According to rev-vdW-DF2, the reaction Mo(PhEt)2* → Mo(PhEt)* + PhEt* on Mo(321) precovered with 9.0 NH per nm² (1.67 nm² cell, PhEt: ethylbenzene) (remark: the saddle has no imaginary mode on a rigid slab; the layer rearranges into a higher form than its reference, and a lower one may exist; the search may have missed a lower arrangement of the layer; getting through the layer probably has a higher barrier) has a length of the breaking Mo-C bond in the transition state of 3.28 Å, a net adsorbate charge at the transition state from Bader analysis of -1.64 e and a ZPE correction to the forward barrier of -0.14 eV.